First-principles data

compound  case  functional  remark  s-projected atomic spin population (PAW sphere) [electrons]  l = 1 projected spin population in the atom's PAW augmentation sphere [electrons]  atomic d spin population ρd within the PAW radius [electrons]
amorphous InGaZnO4  In atom (neighbours O at 2.10, 2.11, 2.13, 2.17 and 2.21 Å; nearest metal Zn at 3.16 Å; 5.15 Å from the defect) at an O vacancy holding one H (charge 0; as H on metal; the missing O was bonded to 1 In, 1 Ga and 1 Zn; nearest metals In at 1.9 Å, Zn at 2.0 Å, Ga at 2.3 Å, In at 2.8 Å and In at 3.5 Å)  LAK on r2SCAN geometries  a learned potential made the glass; it may ionize in a larger cell; this form is never the stable one in HSE06  0.006  0.001  0.001